DFT results

When tetragonal VGeSi (I4mm) is calculated with GGA-PBEsol, the near-Fermi-level density of states (DOS, window half-width ≈ 0.2 eV) is 0.433 states/eV per atom and the average electron speed at the Fermi level is 4.781 10⁵ m/s. When rhombohedral ZnIn<sub>5</sub> (R32) (+1% biaxial strain in the (0001) plane) is calculated with DFT-LDA, the near-Fermi-level density of states (DOS, window half-width ≈ 0.2 eV) is 0.462 states/eV per atom.